Simulation summary

| Formula | Space group | System | Theory | Remark | Result |
|---|---|---|---|---|---|
| Lu4CS3 | Cmmm | - | r2SCAN | - | average DOS within approximately ±0.4 eV of the Fermi level 0.244 states/eV per atom |
| Cu2GeS2Se | Imm2 | - | r2SCAN | - | a 3.829 Å; length of lattice vector b 11.26 Å; lattice constant c 5.379 Å; D_calc 4.907 g/cm³; average nearest-neighbour interatomic distance 2.280 Å; mean separation ⟨d⟩ between germanium and its 4 closest neighbors 2.344 Å |
| Ca2BiAs | P4/mmm | - | PBEsol | - | mean atomic volume 26 Å³/atom |
| CsReF6 | R-3 | (11-20) facet, 12.1 Å thick layer | SevenNet-l3i5+D3(BJ) (machine-learned potential) | - | surface energy σ 0.2 J/m2 |
| ScPd2In2 | P-3m1 | (0001) surface, 10.9 Å film | HSE06 | doubtful: it includes the strain energy of another functional's geometry | surface energy σ 1.1 J/m2 |
| IrCoGe2 | Fm-3m | (110) surface, 4.2 Å film | optB86b-vdW+SOC | - | total magnetic moment per atom 0.0 μB per atom |
| Au2Zn3 | Fdd2 | - | PBEsol | - | mean atomic volume 15 Å³/atom |
| AuIn | P2_1/m | - | PBEsol | - | average DOS within approximately ±0.4 eV of the Fermi level 0.285 states/eV per atom |
| Mg2IrSi2 | P4/mbm | (100) surface, 6.2 Å film | r2SCAN | - | average DOS within approximately ±0.2 eV of the Fermi level 0.439 states/eV per atom |
| CrCoP | Pnma | Se incorporated on the P sublattice, substituted fraction x = 1/8 | PBEsol | - | a 5.675 Å; length of lattice vector b 3.498 Å; lattice constant c 6.633 Å; average bond length at the dopant site (9 nearest neighbors) 2.396 Å; change in average atomic volume 2.495 % |
| Co3Te4 | R-3m | neutral Te vacancy (site 2 of 2), 28-atom cell | rVV10 | - | average DOS within approximately ±0.4 eV of the Fermi level 0.935 states/eV per atom; spin polarization near the Fermi level -26.79 %; total spin magnetic moment of the cell 8.283 Bohr magnetons; largest atomic spin magnetic moment 1.313 Bohr magnetons |
| Rb2Cd2SSe2 | C2/m | (110) facet, 8.1 Å thick layer | HISS | - | E_vac − E_CBM 2.0 eV |